Simulation summary

tantala (Pmmn, orthorhombic), ε = +3% along [010], all other strain components zero by PBEsol → energy relative to the unstrained cell 13.47 meV/atom, uniaxial stress, positive in tension 10.22 GPa
SnGeSi (P3̄m1, trigonal), +3% equibiaxial strain in (0001) by PET-OMAD-S (machine-learned potential) → energy relative to the unstrained cell 16.25 meV/atom, mean in-plane stress, positive in tension 3.254 GPa